{"compound": "Sr2LaCu6", "space_group": "#191", "method": "DFT-r2SCAN", "DOS at the Fermi level [per eV per atom]": 0.62}
{"compound": "GaAl2B28", "space_group": "P1", "method": "DFT-r2SCAN", "DOS at the Fermi level [per eV per atom]": 0.031}